{"formula": "Mg2Cd5HgS8", "sg": "Fmm2", "xc": "r2SCAN50", "remark": "doubtful: it includes the strain energy of another functional's geometry", "enthalpy of mixing ΔH_mix from the P-4m2 end members MgCd3S4 and MgHg3S4 [meV/atom]": -0.006}
{"formula": "Mg2CdHg5S8", "sg": "I-42m", "xc": "rev-vdW-DF2", "remark": "doubtful: it includes the strain energy of another functional's geometry", "enthalpy of mixing ΔH_mix from the P-4m2 end members MgCd3S4 and MgHg3S4 [meV/atom]": 1.274}